Computed values

SrSnS2 (Pmc21) by HSE06 => calculated energy band gap 0.58 eV
Mg2Zn3STe4 (No. 160) by r2SCAN+D3(BJ)-ATM => calculated energy band gap 1.76 eV